Computed values

Within PBEsol, monoclinic CdZn3O4 (No. 8) (+1% biaxial strain in the (100) plane) (remark: doubtful: the gap is so narrow that the bands may be inverted) is found to have an electron effective mass of 0.07 m0.

tetragonal ThPt2Si2 (No. 139) (on the lattice of ThNi2Si2) was studied in LDA, where its computed energy gap equals 0.00 eV.

rhombohedral PbCdS2 (No. 166) (on the lattice of PbCdSe2) was studied in LDA, where its directional harmonic mean hole mass ⟨1/mh*⟩⁻¹ equals 0.545 m0.

pyrite-type cobalt ditelluride was studied in LDA, where its N(E) within ~0.4 eV of EF equals 0.679 states/eV per atom.